DFT (r2SCAN) run on non-crystalline Ga-Zn oxide of metal composition Ga:Zn = 1:5, O atom (bonded to 1 Ga and 2 Zn; 3.23 Å from the defect) at interstitial H (charge -1; as a hydroxyl; nearest metals Zn at 2.5 Å, Zn at 2.6 Å, Zn at 2.7 Å, Zn at 2.8 Å and Zn at 2.9 Å) (remark: such values missed their lab check; a learned potential made the glass; metals trap two of the electrons, and in HSE06 such forms are almost never as stable as charge +1; includes a lasting rearrangement of the glass) finished: C_Q(¹⁷O) = 3.57 MHz, electric field gradient asymmetry parameter = 0.51
HSE06 on r²SCAN geometries run on non-crystalline In-Zn oxide of metal composition In:Zn = 1:5, O atom (bonded to 1 In and 3 Zn; 2.88 Å from the defect) at interstitial H (charge -1; as a hydroxyl; nearest metals Zn at 2.3 Å, Zn at 2.5 Å, Zn at 2.5 Å, Zn at 2.5 Å and In at 2.8 Å) (remark: such values missed their lab check; a learned potential made the glass; it may ionize in a larger cell; metals trap two of the electrons, and in HSE06 such forms are almost never as stable as charge +1; includes a lasting rearrangement of the glass; the sign means little, as η is near 1) finished: C_Q(¹⁷O) = 2.44 MHz